Calculated properties

crystal, symmetry, system, theory, remark, result
(100) Mo2CoS4 surface, "C2/m, No. 12", t_film = 11.3 Å, PBEsol, doubtful: it includes the strain energy of another functional's geometry, E_surf 2.60 J/m²
maslovite (PtBiTe), -, "bromine dopant on a tellurium site, 1-in-8 replacement", r2SCAN, -, energy of substitution 0.32 eV
BeCdZnSe3, "P3m1, No. 156", -, PBEsol+D3(BJ), -, calculated VBM–CBM gap 1.00 eV
BiSbTe3, P21/m, "sheet, 2 layers", LDA, -, calculated min. direct gap 0.452 eV
(100) GaAlP2 surface, "P-4m2, No. 115", t_film = 17.5 Å, PBEsol, -, E_vac − E_VBM 5.45 eV
RuCoAl, I4mm, "(100) surface, 4.3 Å film", PBEsol, doubtful, N(E) within ~0.2 eV of EF 1.370 states/eV per atom; spin polarization near EF -12.07 %
HfScGaAl, Imma, -, PBE, -, heat of formation -0.40 eV atom⁻¹
NbVN2, P-6, -, LAK, -, N(E) within ~0.4 eV of EF 0.207 states/eV per atom
MoS2, -, "Br substituting for S in a sheet, 1 in 24", PBEsol, -, "lattice parameter a 3.147 Å; thickness excluding van der Waals radii 3.457 Å; doped-site bond distance d_avg, averaged over the 3 nearest neighbours 2.640 Å; areal strain based on area per atom 0.469 %"
(11-20) Mg2CdZn2S5 surface, "R3m, No. 160", t_film = 7.9 Å, HSEsol, -, electron affinity χ 3.29 eV
La2AlGaSe6, R3, -, PBE, -, cell volume per atom 32.3 Å^3/atom
LaSc2GaO6, R3, -, PBEsol, -, cell volume per atom 11.9 Å^3/atom